First-principles data

a free-standing (100) film of 3 cation layers cut from tetragonal (P42/nmc) HfO2, indexed on a 3.6 × 3.6 × 5.2 Å cell, bare / r²SCAN+rVV10 (remark: not checked against measurements; the film left that phase as it relaxed, and what it became depends on the search) / cation-plane spacing d(1–2), numbered from the outermost plane, mean of top and bottom: 1.645 angstrom
reactant complex of the gas-phase oxidative addition Rh(MeCp) + SiH2Cl2 → Rh(SiH2Cl)(MeCp)Cl, triplet / r²SCAN-D4//ωB97X-D3(BJ) (remark: not checked against measurements) / ΔH(298 K) relative to separated reactants: -181.1 kJ/mol
vapor-phase CH3OH addition to MoOF4 producing Mo(CH3O)(OH)F4 / transition-state theory with Eckart tunneling on CCSD(T)//ωB97X-D3(BJ) (ωB97X-V for some structures) (remark: not checked against measurements; may be far slower at low pressure; its basis overbinds saddles with such heavy atoms, so the barrier is probably too low) / log10 of the bimolecular rate constant in cm³/(molecule·s) at 100 °C (high-pressure limit): -26.6 / log10 of the bimolecular rate constant in cm³/(molecule·s) at 200 °C (high-pressure limit): -24.1 / log10 of the bimolecular rate constant in cm³/(molecule·s) at 300 °C (high-pressure limit): -22.4 / log10 of the bimolecular rate constant in cm³/(molecule·s) at 400 °C (high-pressure limit): -21.2
amorphous 5:1:3 indium-gallium-zinc oxide, O atom (neighbours In at 2.10 Å (which has 6 O), In at 2.11 Å (6 O), Zn at 2.20 Å (4 O), Zn at 2.22 Å (4 O); 2.58 Å from the defect) at interstitial H (charge -1; as H on metal; nearest metals Zn at 1.7 Å, Zn at 1.8 Å, Zn at 1.9 Å, In at 3.3 Å and In at 3.3 Å) / DFT-r2SCAN (remark: not checked against measurements; a learned potential made the glass; usually not the lowest form at this charge; without the cell's charged background, about 0.2 eV higher per unit of positive charge; with the core hole its sign may differ) / O 1s binding energy shift in the initial-state approximation, relative to the O mean in the pristine film: -0.53 eV / initial-state O 1s core-level binding energy shift relative to the same atom in the defect-free structure: -0.80 eV
Si (space group #194), shear displacement of 1/3[-12-10] across the (10-10) slip plane, between atomic planes 1.11 Å apart, between its closer planes / DFT-r2SCAN (remark: not checked against measurements) / unstable SFE with both in-plane and out-of-plane relaxation: 2043 mJ/m² / fraction of the full slip at which the generalized stacking fault energy peaks, also relaxed laterally: 0.5
free pair of neutral sodium and argon atoms, lowest electronic state found / scalar-relativistic r²SCAN / highest occupied one-electron energy level at an internuclear separation of 0.125 Å: -3.97 eV / highest occupied one-electron energy level at an internuclear separation of 0.15 Å: -4.28 eV / highest occupied one-electron energy level at an internuclear separation of 0.2 Å: -4.66 eV / highest occupied one-electron energy level at an internuclear separation of 0.25 Å: -4.70 eV / highest occupied one-electron energy level at an internuclear separation of 0.3 Å: -5.07 eV / highest occupied one-electron energy level at an internuclear separation of 0.35 Å: -5.39 eV
vacant O site near the boundary between non-crystalline HfO2 and non-crystalline Al2O3, 0.9 Å into the amorphous HfO2 from interface 1, total charge 0, reaction: among the atoms of the O vacancy + H2, a step that breaks Hf-H, Hf-H and Al-H and forms Hf-H, Hf-H and Al-H / DFT-HSE06 (remark: one path at one site in one model; not checked against measurements) / relative energy of the initial state (zero: separated neutral site and H2 gas molecule): -0.74 eV / FS energy referenced to the separated reactants, neutral site and gas-phase H2: -0.74 eV
copper (100) surface, bare before adsorption, with 11.8 × 10¹⁴ O atoms/cm² adsorbed, reaction H2O(g) → O(surface) + H2(g), 1.01 nm² cell / rev-vdW-DF2//r²SCAN+rVV10 (remark: r2SCAN+rVV10 missed its lab check; a rebuilt layer, which a real surface needn't reach) / avg. reaction energy, zero to current coverage: 0.88 eV
substitutional F_O defect at the (100) 180° domain wall of Pca2_1 Hf0.5Zr0.5O2, with the tetragonal pattern reversed and the polar layers in register, cations ordered in planes that alternate along c, charge +1, defect at (0.25, 0.75, 0.25) of the non-polar parent's cell, 3-fold O site, one defect per 51 Å² of wall, wall moving with oxygen crossing the cation plane / HSE06 on r²SCAN+rVV10 geometries (remark: not checked against measurements) / DW migration barrier, defect-free, same wall area: 0.106 eV
hydroxylated β-Ga2O3(010) surface with 5.8 terminal and 5.8 bridging OH groups per nm², Ga atom (in GaHO; bonded to O, and to 4 O of the surface) of the adsorbed product of the step (O)2GaEt* + H2O → (O)2Ga(OH)* + C2H6 (earlier: GaEt3 binds at O-H and loses Et as C2H6, then the grafted group loses Et as C2H6 to another O-H), coverage 0.73 per nm² / HSE06 ΔSCF on r²SCAN+rVV10 geometries (remark: its lab check passed, but had no case like this; the product may have lower forms) / Ga 2p3/2 BE shift from the substrate signal: -0.05 eV
near-interface V_O at the 4H-SiC(11-20)/SiO2 interface, 2.0 Å into the amorphous SiO2 from interface 1, at a site bonded to 2 Si / HISS (remark: one site in one model; the carrier is trapped on other atoms nearby; the same calculation in HSE06 missed its lab check) / Hubbard U of the defect level, U_eff, with q = 0 as the middle charge state: 3.56 eV
amorphous-phase InGaZnO4, Zn atom (with a share of the trapped electrons; neighbours O at 2.02, 2.04 and 2.08 Å; nearest metal In at 2.63 Å; 2.39 Å from the defect) at interstitial H (charge -1; as a hydroxyl; nearest metals Ga at 2.2 Å, Zn at 2.4 Å, Ga at 2.4 Å, In at 2.9 Å and Ga at 3.0 Å) / HSE06 ΔSCF on r²SCAN geometries (remark: not checked against measurements; a learned potential made the glass; metals trap two of the electrons, and in HSE06 such forms are almost never as stable as charge +1; includes a lasting rearrangement of the glass; without the cell's charged background, about 0.2 eV higher per unit of positive charge) / core-electron binding energy shift ΔCEBE of Zn 2p from the Zn mean in the defect-free film: 0.21 eV